DFT results

Calculations on Sc3CrN in Pm-3m with PET-OMat-S (machine-learned potential) (remark: not the ground state) yield a longitudinal sound speed in the polycrystalline material of 7.259 km/s, a transverse sound velocity vt of the polycrystalline aggregate of 3.853 km/s and a Debye temperature from elastic constants of 495.5 K.
With PBEsol, we obtain for BaMgS2 in Pmmn a CBM effective mass of 0.49 m0.